Computed values

A surface Cu atom (bonded to H and 9 Cu, and to Sb of the adsorbate; 0.1 Å above the adsorbate-free surface's top heavy atom; one of 2 alike) beside reacted SbH3 (split into H2Sb (on Cu) and H (on Cu)) on bare Cu(111) (coverage 1.14 per nm²) was studied in r2SCAN on r2SCAN+rVV10 geometries (remark: other products may be lower), where its Bader charge on Cu in the ground state equals 0.03 e, its Bader charge on Cu in the core-hole state, including the charge of the hole equals 0.54 e and its CLS_max − CLS_min for Cu 2p3/2 over like atoms (initial state) equals 0.11 eV.